When GdFeB4 (Pbam, orthorhombic) is calculated with r2SCAN meta-GGA (remark: the magnetic order is undecided), the magnetization M is 0.91 μB per atom.

We ran r2SCAN meta-GGA on La2PtH3O2 (C2/m) and found that its magnetization M is 0.00 μB per atom.

When Cd3(AsO4)2 (cadmium arsenate) (C2, monoclinic) is calculated with r2SCAN meta-GGA, the magnetization M is 0.00 μB per atom.

When HfOsP (Pnma, orthorhombic) is calculated with r2SCAN meta-GGA, the magnetization M is 0.00 μB per atom.

We ran r2SCAN meta-GGA on Tm5Al3 (I4/mcm, tetragonal) (remark: 4f moments left out) and found that its magnetization M is 0.00 μB per atom.

When RbCu2As4 (Fddd, orthorhombic) is calculated with r²SCAN+rVV10, the magnetization M is 0.00 μB per atom.

We ran r2SCAN meta-GGA on Zr2MnFe3 (R-3m, rhombohedral) and found that its magnetization M is 1.18 μB per atom.

When Cs3TaTe4 (R3c, rhombohedral) is calculated with r2SCAN meta-GGA, the magnetization M is 0.00 μB per atom.

When Li4TiO4 (lithium orthotitanate) (Cmcm, orthorhombic) is calculated with DFT (PBE), the magnetization M is 0.00 μB per atom.

We ran r²SCAN+rVV10 on RbGd2CuS4 (Cmcm, orthorhombic) and found that its magnetization M is 0.00 μB per atom.

When Ca3Cu4 (R-3m, rhombohedral) is calculated with r2SCAN meta-GGA, the magnetization M is 0.00 μB per atom.

When Tl4Fe3Cl12 (I4/m, tetragonal) is calculated with r²SCAN+U+rVV10, the magnetization M is 0.00 μB per atom.

When CoBe2Al (Fm-3m, cubic) is calculated with r2SCAN meta-GGA (remark: the magnetic order is undecided), the magnetization M is 0.00 μB per atom.

When SrBi2O4 (P4/mmm) is calculated with r²SCAN+rVV10, the magnetization M is 0.00 μB per atom.

When C2 hydrogen hydrate (H2·H2O) (P4_12_12, tetragonal) is calculated with r2SCAN meta-GGA, the magnetization M is 0.00 μB per atom.

When BaHf(PO4)2 (C2/m, monoclinic) is calculated with HSE06 hybrid DFT, the magnetization M is 0.00 μB per atom.

We ran DFT (PBE) on KNO3 (potassium nitrate) (P-42_1m, tetragonal) and found that its magnetization M is 0.00 μB per atom.

We ran DFT (PBE) on MgHfRh2 (Fm-3m) and found that its magnetization M is 0.00 μB per atom.

We ran DFT (PBE) on CrVO3 (R-3, rhombohedral) and found that its magnetization M is 0.00 μB per atom.

When Mn2Ga2S5 (P-3m1, trigonal) is calculated with DFT (PBE), the magnetization M is 0.00 μB per atom.

When CsBaBiThO6 (F-43m, cubic) is calculated with r2SCAN meta-GGA, the magnetization M is 0.00 μB per atom.

When Ba3W2O9 (P-3m1, trigonal) is calculated with r2SCAN meta-GGA, the magnetization M is 0.00 μB per atom.

When SnS2 (P63mc) is calculated with DFT (PBE), the magnetization M is 0.00 μB per atom.

When TlBrO3 (R3m, rhombohedral) is calculated with r²SCAN+rVV10, the magnetization M is 0.00 μB per atom.